Within DFT-LDA, brookite-type TiO2 in which cerium replaces 1 of the titanium atoms in 16 formula units (stress-free) (remark: the same calculation in r2SCAN+rVV10 missed its lab check; the rutile cell can't hold a distortion that may lower it; these methods wrongly put other TiO2 phases below rutile; the brookite cell's phonons weren't tested) is found to have an energy relative to the rutile phase of -43.3 meV per formula unit.